We ran r2SCAN meta-GGA on chalcopyrite CdSiAs2 (+1.5% shear strain between [110] and [001]) and found that its lowest Γ-point phonon frequency excluding acoustic modes (imaginary reported as negative) is 51.07 cm-1.